Simulation summary

According to DFT (PBEsol), tetragonal BTO (P4mm) ((100)-plane biaxial strain: +1.5%) has a frequency of the lowest Γ-point optical mode (negative values denote imaginary frequencies) of -191.0 cm⁻¹.
At the Tersoff (force field) level, hexagonal-diamond Ge (P63/mmc) (-1% uniaxial strain along [11-20]) shows a frequency of the lowest Γ-point optical mode (negative values denote imaginary frequencies) of 111.3 cm⁻¹.
At the DFT (PBEsol) level, LaSi2TaO8 (I-4m2) (pressure: 2.5 GPa) shows a frequency of the lowest Γ-point optical mode (negative values denote imaginary frequencies) of 71.99 cm⁻¹.
At the r2SCAN+rVV10 level, HfSiTe (hafnium silicon telluride) (P4/nmm) shows a frequency of the lowest Γ-point optical mode (negative values denote imaginary frequencies) of 65.36 cm⁻¹.
At the PBE+D3 level, cubic cesium lead trifluoride (Pm-3m) (remark: doubtful) shows a frequency of the lowest Γ-point optical mode (negative values denote imaginary frequencies) of 31.22 cm⁻¹.
According to r2SCAN meta-GGA, the mercury indium gallium telluride HgInGaTe4 (I-4) (+2.25% biaxial strain parallel to (001), zero out-of-plane strain) has a frequency of the lowest Γ-point optical mode (negative values denote imaginary frequencies) of 38.08 cm⁻¹.
According to PET-OMat-S (machine-learned potential), the Ni-Au-Sn-Bi compound NiAuSn6Bi2 (P2) has a frequency of the lowest Γ-point optical mode (negative values denote imaginary frequencies) of 36.83 cm⁻¹.
According to DFT (PBEsol), the cadmium zinc sulfide Cd5ZnS6 (P3m1) (+1% biaxial strain parallel to (0001), zero out-of-plane strain) has a frequency of the lowest Γ-point optical mode (negative values denote imaginary frequencies) of 27.50 cm⁻¹.